iridium nickel silicide IrNiSi$_{2}$ in Pmm2, +1% biaxial strain in the (001) plane; r²SCAN; DOS within ~0.2 eV of E$_{F}$ 0.276 states/eV per atom; mean magnitude of the group velocity on the Fermi surface 5.601 10⁵ m/s